Calculated properties

V_Si near SiO₂/4H-SiC on the polar (0001) and (000-1) faces, 0.7 Å into the 4H-SiC from interface 1, the Si face, (0001), of 4H-SiC against SiO2, at a site bonded to 3 C + 1 O by HISS (remark: one site in one model; a metastable level in HSE06; the defect moves or rebonds away from this site; includes a wider rearrangement of the stack; its rebonding leaves an atom further out short of a bond; a broken-symmetry spin state; the same calculation in HSE06 missed its lab check) -> (0/-1) charge transition level above the VBM of 4H-SiC 2.48 eV